Calculations on a surface O atom (bonded to 2 Hf, and to Al of the adsorbate; level with the adsorbate-free surface's top heavy atom) beside intact adsorbed AlEt3 on clean monoclinic HfO2(-111) surface (surface coverage 0.76 nm⁻²) with r²SCAN+rVV10 yield a minimum bond distance r_min(O–Hf) of 2.02 Å, a largest bond length d(O–Hf) of 2.11 Å and a bond length between surface O and adsorbate Al of 1.78 Å.